crystal & space group & case & functional & result & experiment \\
\hline
Al2CS & P-3m1 & - & r²SCAN+rVV10 & compression modulus 61 GPa & - \\
NiSi$_{2}$Sb & No. 11 & - & r²SCAN+rVV10 & crystal density 5.54 g/cm³; energy above the convex hull of competing phases 48 meV per atom; cohesive energy E$_{c}$ 4.56 eV per atom; N(E$_{F}$) 0.26 per eV per atom & - \\
Fe9O11(OH)4Br & P1 & - & r²SCAN+U+rVV10 & crystal density 4.09 g/cm³; energy above the convex hull of competing phases 58 meV per atom & - \\
YFeGeSi & No. 63 & (010) surface & r²SCAN & surface formation energy 1.3 J/m2 & - \\
RhAs$_{3}$ & No. 204 & - & r²SCAN & crystal density 7.09 g/cm³; energy above the convex hull of competing phases -68 meV per atom; cohesive energy E$_{c}$ 4.01 eV per atom; N(E$_{F}$) 0.01 per eV per atom & density = 7.21 g/cm³ (skutterudite, 298 K, X-ray density) \\
SrScO & No. 10 & - & r²SCAN & energy above the convex hull of competing phases 52 meV per atom; cohesive energy E$_{c}$ 4.98 eV per atom; N(E$_{F}$) 0.37 per eV per atom & - \\
Mg$_{3}$VO$_{4}$ & No. 65 & - & r²SCAN & ΔH$_{f}$ -2.8 eV per atom & - \\
SrPtS$_{2}$ & No. 63 & - & HSE & computed VBM–CBM gap 1.2 eV & - \\
WSb2Se5 & P1 & - & r²SCAN+rVV10 & crystal density 6.54 g/cm³; energy above the convex hull of competing phases 51 meV per atom; cohesive energy E$_{c}$ 3.80 eV per atom & - \\
Ti$_{5}$As$_{2}$ & No. 123 & - & r²SCAN+rVV10 & net spin moment 0.0 Bohr magnetons per atom & - \\
Fe$_{4}$Mo$_{3}$O$_{14}$ & No. 121 & - & r²SCAN+U & site magnetic moment (max.) 3.93 Bohr magnetons; saturation magnetisation μ_0M_s 0.00 T; FM stabilisation energy against the most favourable competing order -158 meV per magnetic atom & - \\
Y$_{2}$ZrSnO$_{6}$ & No. 5 & - & r²SCAN & net spin moment 0.0 Bohr magnetons per atom & - \\